DFT results

| compound | space group | method | CBM effective mass [m_0] |
|---|---|---|---|
| tetragonal TiSi4C5 | No. 82 | mBJ | 1.21 |